Calculated properties

alpha-quartz silica, P_Si–Mg_Si pair, defect charge of -1 by r²SCAN (remark: such values missed their lab check) → O 1s binding energy shift relative to defect-free bulk in the initial-state approximation (single atom 3.0 Å from the defect centre) -3.23 eV, O 1s binding energy shift relative to defect-free bulk in the initial-state approximation (single atom 3.1 Å from the defect centre) -0.48 eV, Si 2p binding energy shift relative to defect-free bulk in the initial-state approximation (single atom 3.4 Å from the defect centre) -0.11 eV, Si 2p binding energy shift relative to defect-free bulk in the initial-state approximation (single atom 3.5 Å from the defect centre) -1.87 eV, Si 2p binding energy shift relative to defect-free bulk in the initial-state approximation (single atom 3.8 Å from the defect centre) -0.02 eV, Si 2p binding energy shift relative to defect-free bulk in the initial-state approximation (single atom 3.9 Å from the defect centre) -1.89 eV